DFT (r2SCAN) predicts that a (02-21)-oriented surface of trigonal MgBaO<sub>2</sub> (space group P3<sub>1</sub>21, No. 152) has a surface energy of 1.10 J/m2. DFT (r2SCAN) predicts that a (110)-oriented surface of tetragonal SnIr<sub>5</sub>Sc<sub>2</sub>B<sub>2</sub> (space group P4/mbm, No. 127) has a surface energy of 1.88 J/m2. DFT (r2SCAN) predicts that a (10-11)-oriented surface of hexagonal Cr<sub>2</sub>GeB (space group P6<sub>3</sub>/mmc, No. 194) has a surface energy of 1.76 J/m2. r2SCAN+rVV10 predicts that the (10-11) surface of Hg3CdO4 (space group R-3m) has a surface energy of 0.63 J/m2.